DFT results

| Compound | Symmetry | System | Theory | Work function φ [eV] |
|---|---|---|---|---|
| ScPt2Si (130) surface | Cmcm, No. 63 | - | DFT (r2SCAN) | 4.37 |
| LuPt2Si | Pnma | (101) surface | DFT (r2SCAN) | 3.36 |
| Pt4Si (112) surface | P4/nmm, No. 129 | - | DFT (r2SCAN) | 5.43 |
| CaPtSi (502) surface | P213, No. 198 | - | DFT (r2SCAN) | 3.83 |
| Pt5InSi | P4/mmm | (111) surface | DFT (r2SCAN) | 4.94 |
| SmPt2Si2 | P4/nmm | (101) surface | DFT (r2SCAN) | 3.26 |